## Ge(111), with one H on each top Ge atom, etch step (*Ge)SiHCl2 + HF(g) → *GeH + SiHCl2F(g) (HF breaking the last Si-Ge back bond), 1.25 nm² cell
HSE06-D3(BJ)//r²SCAN+rVV10 results
remark: not checked against measurements
adsorption energy before reaction (negative if bound): -0.20 eV
reaction energy (from the separated reactants to the separated products): -0.62 eV
reaction energy (from the separated reactants to the adsorbed products, before desorption): -0.94 eV
desorption energy of the gaseous product: 0.32 eV

## pre-reaction complex of the gas-phase ligand exchange MoO2Br2 + In(CH3)3 → MoO2(CH3)Br + In(CH3)2Br, singlet
r²SCAN-D4//ωB97X-D3(BJ) results
remark: not checked against measurements
enthalpy at 298 K relative to the separated reactants: -28.2 kJ/mol

## MgZnO2, Pmc2₁ phase, with 12.5% of Zn replaced by In (2.6 × 10^21 cm^-3), ordered alloy, periodic array of neutral dopants, at the undoped r2SCAN lattice, no spin-orbit coupling
HSE06 on r²SCAN geometries results
remark: not checked against measurements; the Fermi level is uncertain
Fermi level above the conduction band edge: 1.502 eV

## extra Ag atom in organosilicate glass (SiCOH) with one methyl group to three Si, charge +1, mean over cells' lowest sites
r2SCAN results
remark: the glass is a bond-switching model
Bader charge of Ag: 0.73 e
net spin moment: 0.0 μB